Calculated properties

amorphous InGaZnO4, Zn atom (bonded to 5 O at 1.93 to 2.25 Å), defect-free, quenched sample 5
functional: HSE06 on r2SCAN geometries
remark: such values missed their lab check; a learned potential made the glass
⁶⁷Zn NQCC (C_Q): -13.7 MHz